First-principles data

Task: estimate the r²SCAN molecular dynamics result for one impact of a neutral 25 eV Ar atom on (2×1)-reconstructed Si0.5Ge0.5(100) surface with every dimer atom capped by a single Cl (incident along the normal, on a line that passes 1.58 Å from Cl 1.9 Å above the top and 1.82 Å from Si 2.5 Å below the top, slab at 0 K) (remark: the total energy wasn't well conserved; one trajectory, not a mean).
Answer: highest recoil energy among the slab's silicon atoms 1.40 eV, highest recoil energy among the slab's germanium atoms 2.26 eV and highest recoil energy among the slab's chlorine atoms 3.88 eV